Calculated properties

tantalum nitride [#189], Os_i defect
functional: PBEsol on r2SCAN geometries
remark: not checked against measurements; may not be converged with the cell's size
Os defect formation energy (reference: elemental bulk Os): 8.86 eV

Ti2CN [I41/amd], Na on Ti's site, an ordered alloy
functional: PBEsol on r2SCAN geometries
remark: not checked against measurements
heat of solution of sodium (references: bulk Na and bulk Ti): 5.25 eV

niobium nitride [#187], Re_Nb defect
functional: PBEsol on r2SCAN geometries
remark: not checked against measurements
heat of solution of rhenium (references: bulk Re and bulk Nb): 2.71 eV

niobium disilicide [#180], Ag_Si defect
functional: PBEsol on r2SCAN geometries
remark: not checked against measurements
heat of solution of silver (references: bulk Ag and bulk Si): 2.23 eV

vanadium aluminum carbide [#194], O_i defect, lowest-energy site, O coordinated by 3 Al and 2 V, relative to gas-phase O2
functional: PBEsol on rescaled r2SCAN geometries
remark: not checked against measurements
dissolution energy neglecting zero-point vibrations: -3.18 eV
solution energy E_sol with r²SCAN ZPE: -3.14 eV

Mo2C [Pbcn], N trapped at a vacancy of Mo, N next to 5 Mo, host C displaced off the lattice sites, including the vacancy's formation, N taken from NH3 with release of H2, removed Mo referred to the pure element
functional: r²SCAN
remark: not checked against measurements
dissolution energy neglecting zero-point vibrations: 3.12 eV
dissolution energy including zero-point vibrational energy: 2.70 eV

hafnium nitride [#225], Rh_Hf defect, rich limits from the elemental reference phases or the onset of spontaneous vacancy formation, neglecting secondary compound phases
functional: r²SCAN
remark: not checked against measurements
heat of solution of bulk rhodium at the Hf-rich limit: 3.01 eV
heat of solution of bulk rhodium at the N-rich limit: 2.13 eV

tungsten carbide [#187], F_i defect, ground-state configuration, F adjacent to 3 W and 6 C, for HF reacting to give dissolved F and free H2
functional: r²SCAN
remark: not checked against measurements
dissolution energy neglecting zero-point vibrations: 5.12 eV
dissolution energy including zero-point vibrational energy: 5.13 eV

iridium monosilicide [#62], Co_i defect
functional: r²SCAN
remark: not checked against measurements
Co defect formation energy (reference: elemental bulk Co): 1.07 eV

non-crystalline MgSiO3, one N2 molecule, guest in the most stable position of one cell, its centre 2.3 Å from the nearest atom of the empty glass, nearest guest–host pair N–Mg at 2.39 Å
functional: r2SCAN on r2SCAN+rVV10 geometries
remark: not checked against measurements; a learned potential made the glass; bonds of the glass change
insertion energy (from the gas phase, negative when bound): 0.56 eV

titanium disilicide [#70], vanadium dopant on a titanium site, rich limits from the elemental reference phases or the onset of spontaneous vacancy formation, neglecting secondary compound phases
functional: RPBE on r2SCAN geometries
remark: not checked against measurements
heat of solution of bulk vanadium at the Ti-rich limit: 0.28 eV
heat of solution of bulk vanadium at the Si-rich limit: -1.27 eV

TiAlN2 [I41/amd], P trapped at a vacancy of Al, P next to 3 N, one Ti atom moved from its own site to a site of Al, including the vacancy's formation, P taken from P2 gas, removed Al referred to the pure element
functional: r²SCAN
remark: not checked against measurements
dissolution energy neglecting zero-point vibrations: 4.03 eV
dissolution energy including zero-point vibrational energy: 4.08 eV

purple plague [#225], Si_Au defect, rich limits from the elemental reference phases or the onset of spontaneous vacancy formation, neglecting secondary compound phases
functional: PBEsol on r2SCAN geometries
remark: not checked against measurements
heat of solution of bulk silicon at the Au-rich limit: 1.43 eV
heat of solution of bulk silicon at the Al-rich limit: 0.07 eV

Ti atom inserted into amorphous Al2O3, +2 charge state, Fermi level at the middle of the gap, averaged over supercells using the most stable site in each
functional: DD-PBE0 on r2SCAN geometries
remark: not checked against measurements; a learned potential made the glass
solution energy relative to a free titanium atom: -6.26 eV

molybdenum monocarbide [#187], Pt_Mo defect
functional: PBEsol on r2SCAN geometries
remark: not checked against measurements
heat of solution of platinum (references: bulk Pt and bulk Mo): 2.73 eV

ScAl [Pm-3m], Zr on Al's site, rich limits set by the pure elements or spontaneous vacancies, ignoring other compounds
functional: PBEsol on r2SCAN geometries
remark: not checked against measurements
heat of solution of bulk zirconium at the Sc-rich limit: -0.21 eV
heat of solution of bulk zirconium at the Al-rich limit: 0.72 eV